HYO2 (Pmn2_1) by GGA-PBEsol => static dielectric constant 13.2
InGaZnO4 (R3m), +2.4% biaxial strain in the (0001) plane by GGA-PBEsol (remark: doubtful) => static dielectric constant 11.9
3C-SiC, +2.25% biaxial strain in the (110) plane, other dimensions held by GGA-PBE => static dielectric constant 10.5 [experiment: unstrained SiC (3C, F-43m): static permittivity = 9.7 (298 K)]
Hf3GeO8 (P-43m) by GGA-PBEsol => static dielectric constant 20.6
Na3AgO (Pm-3m) by GGA-PBEsol (remark: doubtful) => static dielectric constant 14.0
CdZn3S3Se (R3m), -1% uniaxial strain along [0001] by GGA-PBEsol => static dielectric constant 9.6
InScO3 (R3c) by GGA-PBE => static dielectric constant 17.7
zinc-blende ZnS by GGA-PBE => static dielectric constant 9.4 [experiment: static permittivity = 8.3 (sphalerite, mineral)]
LiNbO3 (C2/m) by GGA-PBEsol => static dielectric constant 17.9 [experiment: LiNbO3 (R3c): static permittivity = 28 (single crystal, 298 K, component along modulating field)]
ordered Ge0.5Si0.5O2 (Cmmm) by r²SCAN => static dielectric constant 11.7
β-GaN, +2.25% uniaxial strain along [111], other dimensions held by GGA-PBE => static dielectric constant 11.5 [experiment: unstrained GaN (zincblende, F-43m): static permittivity = 9.3]
K3TaO8 (I-42m) by r2SCAN+D3(BJ)-ATM => static dielectric constant 9.5